First-principles data

* Mg3W2Al18 (Fd-3m): r2SCAN minimum tungsten–aluminum bond distance d_min 2.59 angstrom, distance between nearest aluminum atoms 2.69 angstrom, minimum magnesium–aluminum bond distance d_min 3.11 angstrom, distance between nearest magnesium atoms 3.16 angstrom
* Mg5PdPb (P4/mmm): r2SCAN minimum magnesium–palladium bond distance d_min 2.71 angstrom, distance between nearest magnesium atoms 2.90 angstrom, minimum magnesium–lead bond distance d_min 3.15 angstrom